Computed values

crystal; symmetry; case; method; result
GaAs with 10% GaP, doped with 10^16.7 cm⁻³ Zn, grown at 800 °C with anion share 0.9; -; -; VASP (PBEsol); "decimal logarithm of the hole number density per cubic centimetre 16.64; base-10 logarithm of the compensating charge per cubic centimeter 15.83"
KLi3O2; P-3m1, no. 164; -; r²SCAN+rVV10; ΔE_f -1.72 eV/atom
LaCo4B4; P42/n, no. 86; compare: mixture; PBEsol; DFT energy gap at the PBEsol level 0.00 eV
LaNiBC; P4/nmm, no. 129; -; r2SCAN; volume 13.9 Å3/atom